cubic GeO3Ti by RPBE → electron effective mass m* 0.29 mₑ
MgSnO2 (space group P21/m), -1% uniaxial strain along [010] by LAK → mean atomic volume 16.7 Å³/atom
Ge3Sn (space group No. 187) by r²SCAN (remark: doubtful: it includes the strain energy of another functional's geometry) → E_form 0.53 eV per atom
zinc-blende SiGe (space group F-43m), +1.5% biaxial strain in the (001) plane by GFN1-xTB (tight binding) (remark: doubtful: the gap is so narrow that the bands may be inverted) → m_h* (harmonic average over directions) 0.203 mₑ
copper(I) sulfide (space group No. 96) by PBEsol → theoretical energy gap 0.61 eV; vs measured: Cu2S (P21/c): band gap 1.2 eV (p-type)
Li4NbO8Zn3 (space group No. 166) by SevenNet-l3i5 (machine-learned potential) → Voigt–Reuss–Hill shear modulus 28.86 GPa, Young's modulus E in the Hill approximation 78.44 GPa, Poisson's ratio (Voigt–Reuss–Hill average) 0.359, aggregate compressional wave velocity V_P 5.301 km/s, polycrystalline transverse sound velocity 2.487 km/s, Debye temperature derived from elastic moduli 388.2 K
C3GeO8 (space group No. 5) by r²SCAN → theoretical energy gap 5.04 eV
In2LaNi (space group No. 65) by PET-OMat-S (machine-learned potential) → mean atomic volume 24.1 Å³/atom
MnNiB3O7 (space group Cmme) by PBE+U → mean atomic volume 8.7 Å³/atom
2H-copper indium oxide (space group No. 194), ε_biax = +1.6% in the (11-20) plane, all other strains zero by PBE → minimum optical phonon frequency ω_min at the Γ point (imaginary modes negative) 41.82 1/cm
NiPtRu2 (space group No. 10), pressure: 6 GPa by PBEsol → electronic DOS in a window of about ±0.2 eV centered on the Fermi energy 1.502 states/eV per atom, Fermi velocity averaged over the Fermi surface 3.066 10⁵ m/s
AlAsB2N4 (space group No. 156) by PBE+D3(BJ) → mean atomic volume 9.8 Å³/atom